Formula; Space group; System; Method; Electron affinity [eV]
trigonal AsO6PtTl(11-20) surface; P312; 10.2-Å-thick slab; DFT-PBEsol; 6.7